Compound & Symmetry & System & Theory & Remark & Result \\
\hline
Ti2HfN3 & P-3m1 & - & MACE-MPA-0 (machine-learned potential) & without LO-TO splitting & highest zone-center phonon frequency 510 cm⁻¹ \\
ordered Mg0.2Zn0.8O & I-4m2 & (110)-plane biaxial strain: +3% & MACE-MPA-0 (machine-learned potential) & - & energy relative to the unstrained cell 6.771 meV/atom; mean in-plane stress, positive in tension 2.804 GPa \\
ordered Ga0.625Al0.375N & P3m1 & uniaxial strain ε = +1% along [1-100] & PET-MAD-S 1.6 (machine-learned potential) & - & volume 11.1 Å³ per atom \\
Zn3Hg3TeS2Se3 & P31m & - & PET-OMat-S (machine-learned potential) & - & formation energy -0.39 eV per atom \\
ordered Zn0.8Hg0.2S & I-4m2 & - & DFT (LDA) & - & volume 20.0 Å³ per atom \\
ordered Hf0.5Zr0.5O2 & Pc & - & GW (G₀W₀@PBEsol) & - & computed band gap 5.63 eV \\
Nb2HfPb3O9 & Cmmm & - & DFT-r2SCAN & - & density of states within about 0.4 eV of the Fermi level 0.299 states/eV per atom \\
MoW2Si6 & C222 & +2% equibiaxial strain in (001), other strain components zero & PET-OMat-S (machine-learned potential) & without LO-TO splitting & highest zone-center phonon frequency 397 cm⁻¹ \\
Ni6Si2Ge & P-6 & - & MS2 & doubtful: it includes the strain energy of another functional's geometry & formation energy -0.42 eV per atom \\
CuIrAs2I2 & P21/c & - & PBE+D3(BJ) & - & shortest distance from Ir to its first shell of neighbours 2.567 Å; longest distance from Ir to its first shell of neighbours 2.601 Å \\
Nb2Se3S & - & sheet & HSE03 & doubtful: this k-mesh is coarse for a metal & work function 5.84 eV \\
W2NbTaO8 & Cmm2 & (010)-plane biaxial strain: -2% & DFT-r2SCAN & - & volume 11.2 Å³ per atom \\
TaCoO4 & I41md & - & PBE+U & - & computed gap between filled and empty bands at the mesh's k-points, which can be wider than the band gap (0 if under 0.1 eV) 1.09 eV \\
La2NiTiO6 & P4/mmm & - & DFT-PBE & doubtful: it includes the strain energy of another functional's geometry & formation energy -2.77 eV per atom \\
GaZnAg2Li4 & R3m & - & MACE-MPA-0 (machine-learned potential) & - & shear modulus (Hill average) 20.69 GPa; Young's modulus (Hill average) 53.57 GPa; elastic constant C11 86.40 GPa; elastic constant C12 27.93 GPa; elastic constant C13 17.00 GPa; elastic constant C33 94.53 GPa \\
CuKF2 & P4/mmm & - & SevenNet-l3i5 (machine-learned potential) & - & lowest optical phonon at the zone centre (negative if imaginary) -204.8 cm⁻¹ \\
MoSnSe4 & P-3m1 & - & r2SCAN+rVV10 & - & density of states within about 0.4 eV of the Fermi level 0.229 states/eV per atom \\
Sn2CdZnO6 & R3 & uniaxial strain ε = +3.6% along [0001] & DFT (LDA) & - & computed band gap 1.33 eV \\
GeBiSb3Te7 & P3m1 & -1.2% biaxial strain in the (0001) plane & rev-vdW-DF2 & - & volume 31.7 Å³ per atom \\
InSnTe2 & P4/mmm & - & PET-OMat-S (machine-learned potential) & - & formation energy -0.30 eV per atom \\
Al5InN5As & P3m1 & - & rVV10 & - & formation energy -0.90 eV per atom \\
WSnS4 & P3m1 & - & rev-vdW-DF2 & - & volume 20.5 Å³ per atom \\
Mo3HfN4 & P-3m1 & - & DFT-PBE & - & computed band gap 0.00 eV \\
Al2Pt2Co & Imm2 & - & DFT-PBE & - & volume 14.1 Å³ per atom \\
WMo3S8 & Imm2 & -1.5% biaxial strain in the (010) plane, other dimensions held & PBE+D3(BJ) & - & computed smallest direct gap 1.391 eV \\
B2 ZnAu & Pm-3m & (001)-plane biaxial strain: -3.6% & PBEsol+SOC & - & density of states within about 0.2 eV of the Fermi level 0.237 states/eV per atom; mean Fermi velocity 14.66 10⁵ m/s \\
1H-AlCaSi & P-6m2 & - & PBE+rVV10L & - & density of states within about 0.2 eV of the Fermi level 0.346 states/eV per atom; mean Fermi velocity 6.538 10⁵ m/s \\
ordered In0.5Al0.5P & P3m1 & - & DFT-PBE & - & volume 23.5 Å³ per atom \\
CoPt3GeSi3 & Pm & at p = 16 GPa & PET-OMat-S (machine-learned potential) & - & volume 13.7 Å³ per atom \\
ordered Sn0.125Si0.875C & Pm & - & DFT (LDA) & - & hole mass (harmonic mean over directions) 0.695 m_e \\
Bi3Sr2K5 & I4/mmm & - & DFT-PBEsol & - & volume 42.8 Å³ per atom \\
Al4GaN5 & R3m & - & revPBE+D3(BJ) & doubtful: it includes the strain energy of another functional's geometry & formation energy -1.29 eV per atom \\